According to r2SCAN+U shifted to the HSE06 gap, triclinic Ba1 La3 O12 Ti4 (space group #1) has a Δn at 589 nm of 0.801.

At the r2SCAN+rVV10 shifted to the HSE06 gap level, monoclinic Au3 Cs8 I4 (space group #12) shows a Δn at 589 nm of 0.104 and a lowest photon energy with direct absorption coefficient α_dir ≥ 1 μm⁻¹ of 0.57 eV.

According to r2SCAN shifted to the HSE06 gap, KCu2(SO4)2(OH)2 (space group C2/m) has a Δn at 589 nm of 1.265.